Simulation summary

Compound & Space group & Case & Method & Result \\
\hline
Mg6SiSnGe & Imm2 & (100) surface, 6.9 Å film & DFT-PBEsol & work function 4.2 eV \\
Ca1 Cl2 & - & (111)-cut slab, about 8 Å thick, with F for the outermost Cl & PBE+D3 & electron affinity 1.6 eV \\